According to r2SCAN+rVV10, C4H8CdCl2N8 [P21/c] has an electron band mass of 0.97 m₀.
At the r2SCAN+rVV10 level, Li2ZrCl6 [P-31c] shows an electron band mass of 5.30 m₀.
According to r2SCAN+rVV10, Cs2TlTcCl6 [Fm-3m] has an electron band mass of 8.30 m₀.
At the r2SCAN level, Y3ONSe2 [C2/m] shows an electron band mass of 1.10 m₀.
According to r2SCAN+rVV10, C10H22Cl2CuN2O8S2 [P-1] has an electron band mass of 17.00 m₀.
According to r2SCAN+rVV10, C14H14CuIN2O2 [Pc] has an electron band mass of 8.00 m₀.
According to r2SCAN+rVV10, Ca3In2As4 [C2/c] has an electron band mass of 0.52 m₀.
According to r2SCAN+rVV10, YAuSe2 [Pmn2_1] has an electron band mass of 0.37 m₀.
At the r2SCAN+rVV10 level, C8H36N4O16P4 [P-1] shows an electron band mass of 0.86 m₀.
According to r2SCAN+rVV10, RbSrAs [P4/nmm] has an electron band mass of 0.26 m₀.
According to r2SCAN, Nd3InS6 [Pnnm] has an electron band mass of 0.56 m₀.
According to r2SCAN+U, CaMnTi(PO4)3 [Cc] has an electron band mass of 1.70 m₀.